Simulation summary

According to HSE06, an As dangling bond (backed by one Al, one Ga and one In) with added H near the interface of Al2O3 on As-terminated In0.5Ga0.5As(001) (0.8 Å into the In0.5Ga0.5As from interface 2, the lower As-terminated (001) face of In0.5Ga0.5As against Al2O3) (remark: one site in one model; a lower structure may be missing; not checked against measurements) has a binding energy (positive if bound) relative to interstitial H 9.1 Å into the In0.5Ga0.5As (Fermi level at the CBM of In0.5Ga0.5As) of 1.28 eV.